{"compound": "gaseous Si(NC4H8)", "system": "name: (pyrrolidino)silicon", "method": "binary-encounter-Bethe (BEB) theory on G0W0 levels//ωB97X-D3(BJ)", "remark": "this method missed its lab check", "σ_max (total electron-impact ionization) [Å²]": 17.2}
{"compound": "gaseous Sr(C5Me5)", "system": "name: (pentamethylcyclopentadienyl)strontium", "method": "binary-encounter-Bethe (BEB) theory on G0W0 levels//ωB97X-D3(BJ)", "remark": "this method missed its lab check", "σ_max (total electron-impact ionization) [Å²]": 32.7}